Simulation summary

compound, system, method, remark, energy change on moving the solute from a substitutional site in bulk RuAl to the most stable segregation site [eV]
Al in place of Ru at the Σ = 7 (321) symmetric tilt grain boundary (tilt axis [-111]) in CsCl-type RuAl, antisite atoms at a planar density of 1 per 1.00 nm², r²SCAN, not checked against measurements, -0.60